GLLB-SC run on CdI2-type I2Mg in P-3m1, #164, sheet, layer number N = 1 finished: hole conductivity effective mass (directional harmonic mean) = 0.628 mₑ
PET-OMat-S+D3(BJ) (machine-learned potential) run on HfS2Se2Sn in Pm, #6 finished: K_0 = 36 GPa
MS2 run on Ag2SbPS6 in Cm finished: CBM effective mass = 0.76 mₑ
GGA-PBEsol run on NiTh, (100) film, around 14 angstroms thick, outermost thorium swapped out for hafnium finished: D(E) averaged from about 0.2 eV below to about 0.2 eV above E_F = 1.023 states/eV per atom
r²SCAN run on Pb2SnSeTe2 in Imm2, (100) surface, 4.4 Å film finished: IP = 4.54 eV
r²SCAN run on (10-10) wurtzite AsIn surface in P63mc, #186, film thickness 3.7 Å finished: mean nearest-neighbour distance = 2.599 Å, vertical distance between the film's topmost and bottommost nuclei = 1.978 Å, smallest interatomic separation = 2.599 Å
GGA-PBE run on zinc-blende BiGa, Se atom occupying a Bi lattice site, dopant: Se, 25% (remark: doubtful) finished: D(E) averaged from about 0.4 eV below to about 0.4 eV above E_F = 0.266 states/eV per atom
rVV10 run on graphite (C) in P63/mmc, #194, sheet, 3L finished: mean nearest-neighbour distance = 1.426 Å, height difference Δz between the highest and lowest atoms = 6.801 Å, mean spacing of neighbouring layers = 3.401 Å